HSE06 run on monoclinic yttrium scandium aluminum nitride Y₄ScAlN₆ (C2/m) finished: volume per atom = 13.1 Å^3/atom